* Nb₆C₂ON₃ in No. 8, under biaxial strain of -2.4% in the (001) plane: PBEsol average DOS within approximately ±0.4 eV of the Fermi level 0.156 states/eV per atom, E_strained − E_unstrained 24.07 meV atom⁻¹, mean biaxial stress (tension positive) -14.47 GPa
* alpha-stannous sulfide in No. 62, at a pressure of 1 GPa: r2SCAN (remark: without LO-TO splitting) highest Γ-point phonon frequency 294 cm-1